First-principles data

With ωB97M-V/SMD//B3LYP-D4 with no outer waters, we obtain for the aqueous [Zr(HPO4)(OH)(H2O)4]⁺ ion (pentagonal bipyramidal, singlet, ligand bound by 2 phosphoryl O, protonated at phosphoryl O; ligand, in any protonation state: phosphate) a lowest Wiberg bond order from Zr to the ligand's phosphoryl O of 0.55, a highest Wiberg bond order from Zr to the ligand's phosphoryl O of 0.56, a Wiberg bond order from Zr to hydroxide of 1.09, a lowest Wiberg bond order from Zr to water of 0.32 and a highest Wiberg bond order from Zr to water of 0.37.